First-principles data

With r²SCAN, we obtain for the (1 1 1) silicon-I surface (film thickness: 6.3 Å, termination: H) a centre-to-centre vertical distance between the film's highest and lowest atoms other than hydrogen of 3.869 Å and a d_min (non-H atoms only) of 2.347 Å.

With PBE, we obtain for the (0 0 1) α-tin surface [No. 227] (film thickness: 10.0 Å, termination: H) a centre-to-centre vertical distance between the film's highest and lowest atoms other than hydrogen of 8.166 Å and a d_min (non-H atoms only) of 2.852 Å.

With PBEsol, we obtain for the (112̄0) hexagonal-diamond germanium surface (film thickness: 10.0 Å, termination: H) a centre-to-centre vertical distance between the film's highest and lowest atoms other than hydrogen of 7.922 Å and a d_min (non-H atoms only) of 2.437 Å.

With PBEsol, we obtain for the (100) surface of SiGe [I-4m2] (3.9 Å film, hydrogen-capped) a centre-to-centre vertical distance between the film's highest and lowest atoms other than hydrogen of 2.012 Å and a d_min (non-H atoms only) of 2.341 Å.

Calculations on the (1 1 0) 3C-silicon carbide surface [No. 216] (film thickness: 7.7 Å, termination: H) with PBE yield a centre-to-centre vertical distance between the film's highest and lowest atoms other than hydrogen of 6.161 Å and a d_min (non-H atoms only) of 1.875 Å.

With PBEsol, we obtain for the (1 1 1) facet of diamond (carbon) (film thickness: 8.2 Å, termination: H) a centre-to-centre vertical distance between the film's highest and lowest atoms other than hydrogen of 6.631 Å and a d_min (non-H atoms only) of 1.531 Å.

Calculations on the (0 1 0) monoclinic GeSi₃ surface [No. 11] (film thickness: 3.9 Å, termination: H) with PBE yield a centre-to-centre vertical distance between the film's highest and lowest atoms other than hydrogen of 1.961 Å and a d_min (non-H atoms only) of 2.349 Å.

Calculations on the (1 0 0) orthorhombic SnSi₃ surface [No. 31] (film thickness: 6.0 Å, termination: H) with r²SCAN yield a centre-to-centre vertical distance between the film's highest and lowest atoms other than hydrogen of 4.159 Å and a d_min (non-H atoms only) of 2.340 Å.